Calculations on P6_3mc MgTe(11-20) with an I4/mcm Nb5Ge3(110) overlayer with r²SCAN+rVV10 (remark: this method failed a lab check: work of separation) yield a work of separation (WoS) of 1.49 J/m².

When the interface of GaAs with ZnSe is measured, the conduction band offset is 0.05 eV (in size, crystalline ZnSe on GaAs(100), photoemission). With r²SCAN+rVV10 with HSE06 band edges, we obtain for the F-43m GaAs(110)/F-43m ZnSe(110) interface (remark: this method missed its lab check) an E_c(GaAs) - E_c(ZnSe) of -0.01 eV.